| crystal | method | shortest adsorbate-surface Al-Al bond length [Å] | d(Al–I) in the adsorbate [Å] |
|---|---|---|---|
| AlI/D0_23-ZrAl₃(110) (Al-terminated) | rev-vdW-DF2 | 2.54 | 2.55 |